Formula & Symmetry & System & Method & Mean outward shift of the defect site's first shell of neighbours [Å] & Largest shift of a host atom [Å] \\
\hline
Sr2SnGe2 & P4/mbm & neutral Ge vacancy, 30-atom cell & DFT-r2SCAN & -0.053 & 0.281 \\